Computed values

When monoclinic PbS2Se2W in P2/m, #10 (ε_[001] = -1.6%, uniaxial) is calculated with DFT (LDA) (remark: doubtful), the density of states within about 0.2 eV of the Fermi level is 0.342 states/eV per atom.
We ran DFT (r2SCAN) on cubic BaO6SrTi2 in Fm-3m, #225 (-0.75% biaxial strain parallel to (001)) and found that its energy relative to the unstrained cell is 1.831 meV/atom and its mean in-plane stress, positive in tension is -2.869 GPa.